Be3Sb2P4 (P-1, no. 2) was studied in r2SCAN+rVV10, where its enthalpy of formation equals -0.22 eV atom⁻¹.
Al2VO4 (R-3m, no. 166) was studied in r2SCAN, where its density equals 3.74 g/cc, its E_hull (compound itself excluded from the hull) equals 181 meV atom⁻¹, its cohesion energy equals 6.16 eV atom⁻¹ and its density of states at the Fermi level equals 0.18 per eV per atom.